SnAuYMg (#216)
functional: PW91
remark: doubtful: it includes the strain energy of another functional's geometry
ΔH_f: -0.63 eV per atom

ordered MgSn0.5Si0.5O3 (#146)
functional: mBJ
directionally averaged hole effective mass (harmonic mean): 2.610 m_0